Simulation summary

Diffusion of interstitial Cl in dinickel silicide (space group Pnma) (transport along [001], the axis of lowest mobility) was studied in PBEsol + harmonic transition-state theory on rescaled r²SCAN geometries and vibrations (remark: not checked against measurements; the small cell strains the interstitial, raising its energy; the small cell strains the saddle, raising its energy; an unconverged hop may be higher; most of the impurity would be trapped at vacancies, so a measured diffusivity would be lower), where its log10 of the diffusion coefficient in m²/s at 100 °C equals -17.3, its log10 of the diffusion coefficient in m²/s at 400 °C equals -12.6, its log10 of the diffusion coefficient in m²/s at 800 °C equals -10.4, its effective activation energy of diffusivity, −k_B d(ln D)/d(1/T), at 400 °C equals 0.78 eV and its common logarithm of the diffusion frequency factor D₀ in m²/s at 400 °C equals -6.8.